- β-Si3N4(0001) with 6.0 Si-H and 6.0 NH per nm², etch step (*N)2(*NH)SiH + HF(g) → (*N)(*NH)SiHF + *NH (HF breaking the Si-N back bond (to *N)), 1.50 nm² cell: r2SCAN+rVV10 (remark: not checked against measurements) binding energy of the reactant to the surface (negative if bound) -0.52 eV, reaction energy from separated reactants to product -0.09 eV, energy change on forming the product from the separated reactants at the most favourable site identified -0.52 eV
- bare monoclinic ZrO2(-111), surface Zr atom (bonded to 5 O, and to F of the adsorbate; 0.7 Å below the adsorbate-free surface's top heavy atom) beside the adsorbed product of the step WF5* → WF4* + F* (earlier: WF6 dissociates at its bond to F), coverage 0.75 per nm²: r2SCAN+rVV10 (remark: the product may have lower forms) d_min(Zr–O) 1.92 Å, longest Zr–O bond 2.39 Å, Zr(surface)-F(adsorbate) bond distance 2.26 Å
- CH₄ on H-terminated GaN(0001) with 0.75 ML H relative to the top-layer Ga atoms, molecular adsorption, coverage 0.95 nm⁻²: r2SCAN+rVV10 (remark: the slab has an unscreened polarization field) surface preparation energy (distortion to the adsorption geometry) 0.04 eV, adsorbate preparation energy 0.03 eV, ΔE_int of the deformed adsorbate and slab -0.43 eV, Ec^nl contribution to E_ads -0.17 eV, ZPE change on adsorption 0.03 eV, ω_max of the adsorbate (harmonic) 3117 cm⁻¹
- WCl₅ on the bare (101̄0) surface of wurtzite ZnO, molecular adsorption, coverage 0.75 nm⁻²: RPBE-D3//r2SCAN+rVV10 (remark: not checked against measurements; a bond of the surface opens) adsorbate binding energy Eb (more negative = stronger binding) -3.16 eV
- nitrided SiO₂ layer on the basal faces of 4H-SiC, Si atom (bonded to 1 H at 1.80 Å and 3 C at 1.81 Å; bonded to the added H; 3.8 Å into the 4H-SiC from the interface at the Si face (0001) of 4H-SiC) at interstitial H (charge +1; 2.0 Å into the 4H-SiC from the interface at the Si face (0001) of 4H-SiC) in a stack: PBEsol ΔSCF on HSE06 geometries (remark: atoms' shifts narrowly missed their lab check; one small model of the interface; the frozen core made Si's shifts 12% too large in test molecules) EB(Si 2p, with defect) − EB(Si 2p, same atom without defect) 0.99 eV, initial-state component of the Si 2p CLS vs. the same atom in the defect-free cell 1.08 eV, final-state relaxation contribution to the Si 2p BE shift vs. the same atom with no defect -0.09 eV
- Mo₃Al (space group Pm3̄n), Cr₃Si-type phase, stretched in the [100] direction under uniaxial stress conditions: RPBE (remark: the same calculation in r2SCAN missed its lab check; in r2SCAN an instability sets in before the peak) ideal tensile strength (first maximum of the true stress) 36.6 GPa
- hafnon (hafnium(IV) silicate), F_{O}-v_{Hf} complex, charge 0, spin 1/2, about C1 symmetry, nucleus: F with 1 Si at 1.62 Å and 1 Hf at 2.46 Å, part of the defect, 3.14 Å from the atom with the most spin: r2SCAN on HSE06 geometries (remark: this charge is never the stable one; in a test radical the isotropic part was over 25% off the all-electron value) Fermi contact hyperfine constant for ¹⁹F -1.83 MHz, anisotropic ¹⁹F hyperfine constant b (A∥ = a + 2b) 2.71 MHz
- amorphous In-Zn-O with In:Zn = 1:2, O atom (bonded to 3 In and 1 Zn; 3.06 Å from the defect) at two interstitial H from a split H2 (charge 0; as one H on metal and a hydroxyl; the metals nearest to either H are Zn at 1.6 Å, Zn at 2.4 Å, Zn at 2.4 Å, Zn at 2.5 Å and In at 2.6 Å): r2SCAN (remark: not checked against measurements; a learned potential made the glass; with the core hole its sign may differ) O 1s BE shift (initial state only) vs. mean O BE of the defect-free film 0.02 eV, change in the atom's initial-state O 1s binding energy on introducing the defect 0.03 eV